{"formula": "monoclinic RuFeP8", "sg": "C2, #5", "xc": "r2SCAN", "G [GPa]": 118, "Young's modulus [GPa]": 281}
{"formula": "(112) tetragonal Au5Ag2Pd5 surface", "sg": "P-4m2, #115", "xc": "r2SCAN", "work function φ [eV]": 5.02}
{"formula": "rhombohedral SnZr2PbSe6", "sg": "R-3, #148", "xc": "r2SCAN", "G [GPa]": 20, "Young's modulus [GPa]": 50}
{"formula": "triclinic ReTa5Cs6OCl2F32", "sg": "P1, #1", "xc": "r2SCAN+rVV10", "volume per atom [A^3/atom]": 18.4}
{"formula": "tetragonal Ni5Si2B", "sg": "I4/mcm, #140", "xc": "r2SCAN", "formation energy from the elements [eV atom⁻¹]": -0.44}
{"formula": "cubic Ga8As7P", "sg": "F-43m, #216", "xc": "r2SCAN", "compression modulus [GPa]": 74}
{"formula": "monoclinic ZnSb2", "sg": "P2_1/c, #14", "case": "temperature: 900, bands: hse06, carriers: electrons, doping: 19", "xc": "phonons at Γ and the response to a field (r2SCAN)", "static relative permittivity supplied to AMSET": 15.0, "effective phonon energy for polar optical scattering [meV]": 17}
{"formula": "rhombohedral Bi6SrS4", "sg": "R-3m, #166", "xc": "Meep, on r2SCAN", "wire-grid polarizer extinction ratio at 365 nm [dB]": 48.0, "365 nm transmittance as a wire-grid polarizer [%]": 60}
{"formula": "(10-14) rhombohedral Al4NiNdGe2 surface", "sg": "R-3m, #166", "case": "NM calculation", "xc": "r2SCAN", "work function φ [eV]": 4.05}
{"formula": "monoclinic BiLa3O3", "sg": "C2/c, #15", "xc": "r2SCAN", "theoretical density [g/cm3]": 6.45, "decomposition energy (negative if stable) [meV atom⁻¹]": -57, "cohesive energy per atom [eV atom⁻¹]": 6.30}
{"formula": "tetragonal Hf3Sr4O10", "sg": "I4/mmm, #139", "xc": "HSE06", "theoretical VBM–CBM gap [eV]": 5.30}
{"formula": "Ba3Bi2O6", "sg": "I4/mmm", "xc": "r2SCAN", "theoretical VBM–CBM gap [eV]": 0.72}
{"formula": "monoclinic Rh3CrO6", "sg": "Pc, #7", "xc": "r2SCAN", "formation energy from the elements [eV atom⁻¹]": -1.25}
{"formula": "monoclinic SnIn10Tl2Ge2Te19", "sg": "C2, #5", "xc": "r2SCAN+rVV10", "volume per atom [A^3/atom]": 35.4}
{"formula": "orthorhombic CaGe", "sg": "Pnma, #62", "xc": "r2SCAN", "theoretical density [g/cm3]": 3.80, "decomposition energy (negative if stable) [meV atom⁻¹]": 16, "cohesive energy per atom [eV atom⁻¹]": 3.72, "total DOS at the Fermi energy [per eV per atom]": 0.31}
{"formula": "trigonal InBr3", "sg": "P-3, #147", "case": "temperature: 300", "xc": "r2SCAN", "four-phonon scattering rate of heat-carrying phonons normalized to their total rate at 300 K (Boltzmann equation, r2SCAN functional) [%]": 12.7, "Λ50 at 300 K (phonon BTE, r2SCAN) [nm]": 29.5}